DFT results

| Crystal | Space group | Case | Method | Result |
|---|---|---|---|---|
| Pb3ZrTi2O9 | Pmm2 | +2% biaxial strain parallel to (010) | PET-OMat-S (machine-learned potential) | mean atomic volume 14.7 Å³ per atom |
| manganese aluminium boride MAB phase | - | ferromagnetic | LDA | magnetic moment per atom 0.12 Bohr magnetons per atom |